Computed values

| Compound | Symmetry | System | Theory | Remark | Apparent carrier density from the size of the mean Hall coefficient at 295 K [×10²² cm⁻³] | Hall mobility at 295 K per nm of mean free path [cm²/(V s)] |
|---|---|---|---|---|---|---|
| ordered PtCd0.5Zn0.5 | P4/mmm, #123 | r2SCAN structure | r2SCAN+SOC + Boltzmann transport with a constant mean free path | the same calculation in r2SCAN missed its lab check | 4.67 | 1.10 |